{"formula": "gallium arsenide (GaAs)", "case": "+6.75% [001]/[110] shear strain", "xc": "PBEsol+D3", "lowest optical phonon at the zone centre (negative if imaginary) [cm⁻¹]": 263.9}
{"formula": "MoWSiGe3", "sg": "Cm, No. 8", "xc": "HSE06", "lowest optical phonon at the zone centre (negative if imaginary) [cm⁻¹]": 126.0}
{"formula": "half-Heusler BiRhTi", "xc": "LDA", "lowest optical phonon at the zone centre (negative if imaginary) [cm⁻¹]": 185.0}
{"formula": "SnGeSi6", "sg": "Cm", "xc": "r2SCAN", "lowest optical phonon at the zone centre (negative if imaginary) [cm⁻¹]": 75.69}
{"formula": "PdAuIn2", "sg": "P-3m1", "xc": "HSE06", "lowest optical phonon at the zone centre (negative if imaginary) [cm⁻¹]": 89.97}
{"formula": "Sn3InMo2", "sg": "Fmm2, No. 42", "xc": "PET-OMat-S (machine-learned potential)", "lowest optical phonon at the zone centre (negative if imaginary) [cm⁻¹]": 94.17}
{"formula": "ZnNa2SiTe4", "sg": "I-4, No. 82", "xc": "r2SCAN", "lowest optical phonon at the zone centre (negative if imaginary) [cm⁻¹]": 34.69, "mean electronic relative permittivity": 5.859, "long-wavelength refractive index (mean over directions)": 2.421, "birefringence (extraordinary less ordinary index)": 0.000}
{"formula": "GaIn4N5", "sg": "C2/m, No. 12", "xc": "PET-OMat-S (machine-learned potential)", "lowest optical phonon at the zone centre (negative if imaginary) [cm⁻¹]": -30.00}
{"formula": "RhY2Si", "sg": "Amm2, No. 38", "xc": "MACE-MPA-0 (machine-learned potential)", "lowest optical phonon at the zone centre (negative if imaginary) [cm⁻¹]": 107.9}
{"formula": "In", "sg": "R-3m", "xc": "r2SCAN", "lowest optical phonon at the zone centre (negative if imaginary) [cm⁻¹]": 13.37}
{"formula": "zinc orthovanadate (Zn3V2O8)", "sg": "P-1, No. 2", "case": "P = 10 GPa", "xc": "PBEsol", "remark": "doubtful: the cell isn't fully relaxed", "lowest optical phonon at the zone centre (negative if imaginary) [cm⁻¹]": -73.85}
{"formula": "SrBa4O5", "sg": "I4/m, No. 87", "xc": "rigid-ion Morse (force field)", "lowest optical phonon at the zone centre (negative if imaginary) [cm⁻¹]": 88.55}
{"formula": "chalcopyrite zinc germanium arsenide", "xc": "r2SCAN", "lowest optical phonon at the zone centre (negative if imaginary) [cm⁻¹]": 74.77, "mean lattice thermal conductivity at 300 K [W/(m K)]": 19.76, "lattice thermal conductivity across the c axis at 300 K [W/(m K)]": 19.26, "lattice thermal conductivity along the c axis at 300 K [W/(m K)]": 20.74, "mean lattice thermal conductivity at 300 K with a single isotope of each element [W/(m K)]": 20.40, "observed": "thermal conductivity 0.11 W/(cm K) (300 K)"}
{"formula": "Mg3CdS2Te2", "sg": "Pm, No. 6", "case": "biaxially strained by +0.75% in the (001) plane", "xc": "PBEsol", "lowest optical phonon at the zone centre (negative if imaginary) [cm⁻¹]": 38.39}
{"formula": "TiW4Ta2", "sg": "R-3m, No. 166", "xc": "HSE06", "lowest optical phonon at the zone centre (negative if imaginary) [cm⁻¹]": 129.9}
{"formula": "RbPbSbCl6", "sg": "P312", "case": "at 0.5 GPa", "xc": "PBEsol", "lowest optical phonon at the zone centre (negative if imaginary) [cm⁻¹]": -26.58, "mean electronic relative permittivity": 3.409, "long-wavelength refractive index (mean over directions)": 1.846, "birefringence (extraordinary less ordinary index)": -0.189}